Crystal  Symmetry  Case  Method  Remark  Formation energy E_f [eV]
Ga10 La2 Ni1  I4/mmm  neutral missing gallium atom (v_Ga) (site 1 of 4), 26-atom supercell, referenced to the pure elements  DFT-LDA  doubtful: it includes the strain energy of another functional's geometry  0.73